Computed values

Within DFT-PBEsol, Sc3RuCoAl2Ga2 (No. 6) is found to have a theoretical energy band gap of 0.00 eV.